SrFe(CO3)2 (P-1) by r²SCAN+U and HSE06 → ωLO,max 1581 cm-1
NdOF (Pnma) by r2SCAN meta-GGA → ωLO,max 588 cm-1
LaAgOTe (P4/nmm) by r2SCAN meta-GGA → ωLO,max 498 cm-1
In2SeS (P3m1) by r²SCAN and r²SCAN+rVV10 → ωLO,max 367 cm-1
half-Heusler HfCoBi (F-43m) by r2SCAN meta-GGA → ωLO,max 264 cm-1
IrAsP (P2_1/c) by r2SCAN meta-GGA → ωLO,max 462 cm-1
BaCaMgSb2 (Cmc21) by r²SCAN and r²SCAN+rVV10 → ωLO,max 272 cm-1
CaLa2GeO6 (R-3) by r2SCAN meta-GGA → ωLO,max 663 cm-1
KCa4(BO3)3 (Ama2) by r2SCAN meta-GGA → ωLO,max 1376 cm-1
CsUF6 (R-3) by r²SCAN+U and HSE06 → ωLO,max 568 cm-1
Sr2Mg(BO3)2 (C2/m) by r2SCAN meta-GGA → ωLO,max 1388 cm-1
ScZr3F15 (R-3c) by r2SCAN meta-GGA → ωLO,max 651 cm-1